Within r2SCAN on r2SCAN+rVV10 geometries, the reaction P-O + HF → P-F + H-O of one molecule with one P-O bond in BPSG oxide with atomic ratios B/Si = 3/14 and P/Si = 2/14 (simulation cell Si28B6P4O75) (minimum from a search over such bonds) (remark: the same calculation in r2SCAN+rVV10 missed its lab check on reaction energies; the glass is a bond-switching model) is found to have a reaction energy (from the free gas and the empty glass, negative if favourable) of -0.61 eV.
Within r2SCAN+rVV10, a free-standing (001) film of 6 cation layers cut from polar orthorhombic (Pca21) ZrO2 (polar axis c, with 2 × (O added as a peroxide) on each face per 27 Å² cell, faces named by its polarization as cut) (remark: not checked against measurements; the film left that phase as it relaxed, and what it became depends on the search) is found to have an excess stress per face along the cell's 5.06 Å edge (positive if tensile) of -1.83 N/m, an excess stress per face perpendicular to the cell's 5.06 Å edge (positive if tensile) of 2.85 N/m and a magnitude of the shear excess stress per face along the cell's 5.06 Å edge of 2.25 N/m.
Pd_Si in silicon-I (charge +1, spin 1/2, about C3v symmetry, nucleus: Si with 4 Si at 2.35 to 2.37 Å, 7.83 Å from the atom with the most spin, mean of 3 alike) was studied in r2SCAN on HSE06 geometries, where its net spin on the atom (in its Voronoi cell) equals 0.013 electrons.
Within r2SCAN meta-GGA, an O atom (bonded to 3 Ga and 1 Zn; 2.39 Å from the defect) at an O vacancy (charge 0; the missing O was bonded to 3 Ga; nearest metals Ga at 1.5 Å, Ga at 1.7 Å, Ga at 2.3 Å, Ga at 3.1 Å and Zn at 3.1 Å) in amorphous indium gallium zinc oxide with an atomic ratio of In:Ga:Zn = 1:4:1 (remark: such values missed their lab check; a learned potential made the glass; the sign means little, as η is near 1) is found to have a quadrupole coupling C_Q of ¹⁷O of 3.23 MHz and a field-gradient asymmetry η of 0.96.
B2H6 on the bare NiAl(110) surface (molecular adsorbate, areal density 1.08 nm⁻²) was studied in rev-vdW-DF2 (remark: partly dissociated, with a bond stretched by over 18%; at best metastable, as a reacted form is lower in r2SCAN+rVV10), where its shortest bond from adsorbate H to surface Ni equals 1.54 Å.
Within HSE06 ΔSCF on r2SCAN geometries, an O atom (neighbours In at 2.08 Å (which has 5 O), In at 2.14 Å (5 O), In at 2.20 Å (6 O); 2.54 Å from the defect) at interstitial H (charge -1; as H on metal; nearest metals In at 1.9 Å, In at 1.9 Å, In at 2.4 Å, Zn at 2.7 Å and In at 3.0 Å) in amorphous indium gallium zinc oxide with an atomic ratio of In:Ga:Zn = 10:1:1 (remark: not checked against measurements; a learned potential made the glass; usually not the lowest form at this charge; without the cell's charged background, about 0.2 eV higher per unit of positive charge) is found to have a core-level O 1s binding-energy shift (relative to its element's mean in the defect-free film) of -0.72 eV.
The reaction MoOF4 → MoOF3* + F* at a full inhibitor layer of acetic acid (bound by AcOH → C2H3O2* + ½ H2; 7.4 per nm²) on bare W(110) (1.48 nm² cell) was studied in rev-vdW-DF2//r2SCAN+rVV10 (remark: not checked against measurements; an unconfirmed saddle; its electronic state is in doubt; the adsorbed precursor is ionized, so this holds only at about one per cell; the inhibitors move aside, over an unknown barrier; the top may be a constrained point on the way into the layer), where its activation barrier (from the adsorbed state) equals 2.40 eV.
Within RPBE, Y vacancy in Al2Y (Fd-3m) (remark: the same calculation in r2SCAN missed its lab check on diffusion in compounds) is found to have an effective formation energy (stoichiometric crystal at 300 °C) of 1.59 eV.
CaSi2 (calcium disilicide) (R-3m) (0.2 atomic percent excess calcium) was studied in PBEsol + transition-state theory with r2SCAN vibrations (remark: the same calculation in r2SCAN missed its lab check on diffusion in compounds; a lower path may exist), where its Arrhenius activation energy at 300 °C of the net-transport (not tracer) diffusivity of Si (in the basal plane) equals 0.35 eV, its log10 of the net-transport (not tracer) diffusivity of Si in cm²/s at 100 °C (in the basal plane) equals -7.5, its log10 of the net-transport (not tracer) diffusivity of Si in cm²/s at 300 °C (in the basal plane) equals -5.7 and its log10 of the net-transport (not tracer) diffusivity of Si in cm²/s at 400 °C (in the basal plane) equals -5.3.
The band of the bend of OH bonded to two Hf (the lower in wavenumber of 2 such; 2 modes per cell) at the reacting site before the step O-H* + WF6 → O-WF5* + HF on hydroxylated (-111) surface of monoclinic HfO2 with 2.3 terminal OH/nm² and 2.3 bridging OH/nm² (cell area 1.3 nm²) was studied in DFT (PBEsol) (remark: not checked against measurements; rough, from few k-points), where its infrared intensity (per cell, summed over both in-plane directions) equals 270 km/mol.
Within ωB97M-V//ωB97X-D3(BJ), the gas-phase dissociative ionization e⁻ + SiCl2(OEt) → SiCl2 + OEt⁺ (rearranged) + 2 e⁻ (remark: not checked against measurements) is found to have a thermochemical threshold energy at 0 K of 9.11 eV.
Within transition-state theory on HSE06-D3(BJ)//r2SCAN+rVV10 (no better than guessing on published processes), the initial uptake of tetrakis(dimethylamido)hafnium after the inhibitor butanethiol (100 Pa; a layer with a one-molecule gap in each cell wherever it stays) on amorphous WO3 surface (4.1 OH nm⁻²) representing the native oxide on W compared with the amorphous HfO2 surface (6.7 OH nm⁻²) (at 10 Pa precursor) (remark: r2SCAN+rVV10 missed its lab check on sticking probabilities; first steps on ideal surfaces, not a film's selectivity; one patch of a glass that a learned potential made; the limits are for a further step that takes 1 s or no time; this approach missed its lab check on selectivity; uptake on HfO2 is rough; uptake on oxidised W is rough) is found to have a lower limit of log10 of the uptake rate on oxidised W over that on HfO2 (350 °C) of 0.0 and a upper limit of log10 of the uptake rate on oxidised W over that on HfO2 (350 °C) of 1.4.
the aqueous-phase H2O2 oxidation of the SiH2(OH)-Si(OH)3 cluster model of Si at its Si-Si bond (3 additional explicit water molecules, 1 M etchant, stepwise oxidation) was studied in LC-ωPBE-D3(BJ)/SMD//B3LYP-D4 (remark: this method missed its lab check; the change with temperature is unreliable), where its log10 of the Eyring rate per bond in s⁻¹ (80 °C, 1 mol/L of etchant) equals -4.1.
Within r2SCAN with HSE06 band edges, Fe_Al in rhombohedral aluminum fluoride (remark: this method missed its lab check on levels) is found to have a zero phonon line (hole capture at charge -1) of 6.83 eV, a relaxation energy (hole capture at charge -1) of 1.53 eV, a mean phonon energy (hole capture at charge -1) of 77 meV, a lower bound on the Huang Rhys factor (hole capture at charge -1) of 19.8, a classical barrier to nonradiative capture (hole capture at charge -1) of 4.61 eV and an emission width at 300 K (hole capture at charge -1) of 0.85 eV.
The etch step (*N)3Si(NH2) + HF(g) + NH3(g) → (*N)2SiF(NH2) + *NH + NH3(g) (HF breaking the Si-N back bond, with NH3 as the proton's relay) on amorphous Si3N4 with 4.3 NH2 and 4.3 NH per nm² (at the Si that starts bonded to N at 1.72, N at 1.75, N at 1.77 and N at 1.77 Å, whose 1.77 Å bond breaks, 1.16 nm² cell) was studied in rev-vdW-DF2//r2SCAN+rVV10 (remark: not checked against measurements; one patch of a glass that a learned potential made; one site of one small amorphous model; the surface is metastable, as it has a lower form), where its co-adsorption energy of both molecules before reaction (negative if bound) equals -1.34 eV.
the reaction Ta(N(CH3)2)(NH)* → Ta(N(CH3)2)* + NH* on N-terminated ε-TaN(10-11) was studied in harmonic transition-state theory on rev-vdW-DF2 (remark: this method missed its lab check on barriers; the saddle has no imaginary mode on a rigid slab), where its log10 of the forward rate constant in s⁻¹ (200 °C) equals 5.2, its log10 of the forward rate constant in s⁻¹ (300 °C) equals 6.7, its log10 of the forward rate constant in s⁻¹ (400 °C) equals 7.7 and its log10 of the backward rate constant in s⁻¹ (300 °C, per site at unit coverages) equals 8.0.